DFT results

* EtSH adsorbed on a free monolayer of MoS2, with one top S in 16 missing, intact molecule, surface coverage 0.72 nm^-2: rev-vdW-DF2//r²SCAN+rVV10 (remark: not checked against measurements) adsorption energy E_ads (negative = exothermic) -0.48 eV
* atomic O adsorbed on bare tetragonal W2N(001), of the β-Mo2N type, adsorbate density 0.68 nm^-2: rev-vdW-DF2 (remark: the same calculation in r2SCAN+rVV10 missed its lab check; the surface is metastable, as it has a lower form) adsorption energy E_ads (negative = exothermic) -6.76 eV, Ead referenced to 0.5 O2 -3.67 eV
* CH2NH adsorbate on NbSi2(10-12), Si-terminated: RPBE//rev-vdW-DF2 (remark: the same calculation in rev-vdW-DF2 missed its lab check) E_ads (negative if bound) -1.13 eV, E_f [CH4(g)/NH3(g)/H2(g) reference] 1.33 eV
* WOCl4 adsorbate on a clean TiN(100) substrate, intact molecule, surface coverage 0.86 nm^-2: vdW-DF2 (remark: the same calculation in r2SCAN+rVV10 missed its lab check) adsorption energy E_ads (negative = exothermic) -3.89 eV
* WF6 on hydroxylated α-quartz SiO2(0001) with 9.7 geminal (Q2) silanols per nm², intact molecule, surface coverage 0.70 nm^-2: ωB97M-V//r²SCAN+rVV10 (remark: the same calculation in r2SCAN+rVV10 missed its lab check) adsorption energy E_ads (negative = exothermic) -0.31 eV
* hexafluoroacetylacetone (enol) adsorbed on amorphous HfO2 with 6.7 OH per nm², intact molecule, surface coverage 0.84 nm^-2: HSE06-D3//r²SCAN+rVV10 (remark: not checked against measurements; one small patch, and a learned potential made the glass; at best metastable, as a reacted form is lower in r2SCAN+rVV10; a bond of the surface opens) adsorption energy E_ads (negative = exothermic) -1.21 eV
* clean beta-phase Ga2O3(010) substrate after SiH2Cl2 adsorption, intact molecule, surface coverage 0.73 nm^-2: RPBE-D3//r²SCAN+rVV10 (remark: not checked against measurements; the surface is metastable, as it has a lower form; at best metastable, as a reacted form is lower in r2SCAN+rVV10) adsorption energy E_ads (negative = exothermic) -1.48 eV
* C2H4 on an otherwise clean Rh(111) surface, intact molecule, surface coverage 1.01 nm^-2: rev-vdW-DF2 (remark: the same calculation in r2SCAN+rVV10 missed its lab check) adsorption energy E_ads (negative = exothermic) -1.27 eV